Task: estimate the HSE06 on r2SCAN geometries result for an O atom (bonded to 2 In and 1 Zn; 2.88 Å from the defect) at interstitial H (charge -1; as H on metal; nearest metals In at 1.8 Å, Zn at 2.1 Å, In at 2.8 Å, Ga at 3.1 Å and Zn at 3.3 Å) in a-InGaZnO4 (cooling rate 270 K/ps) (remark: such values missed their lab check; a learned potential made the glass; usually not the lowest form at this charge; includes a lasting rearrangement of the glass).
Answer: ¹⁷O C_Q 5.21 MHz